First-principles data

DD-RSH-CAM with spin-orbit coupling run on Cs2Sn2O3 [Pnma] finished: calculated DD-RSH-CAM minimum direct gap minus fundamental gap = 0.01 eV
DFT (r2SCAN) run on Nb2MoB2 [P4/mbm], (201) surface (remark: on (201), with the saddle 0.43 eV below the gas) finished: r²SCAN barrier height Eb for dissociative chemisorption of gaseous NH₃ = 0.00 eV
DFT (r2SCAN) run on monoclinic ordered Mg₀.₈Zn₀.₂O [C2/m] finished: splitting between the lowest and next conduction bands at the conduction band minimum = 4.53 eV, minimum energy spacing between the highest and second-highest valence bands near the band edge = 0.03 eV, lowest hole effective mass in any crystal direction = 0.94 m₀, effective hole mass mh* along the direction of largest mass = 3.70 m₀, abs(Ev↑ − Ev↓) = 0.00 eV, vertical energy spacing from the valence band edge to the next band below = 0.38 eV
r2SCAN+rVV10 run on monoclinic Bi₄As₃S [Pm], (201̄) slab finished: specific surface energy = 0.45 J/m²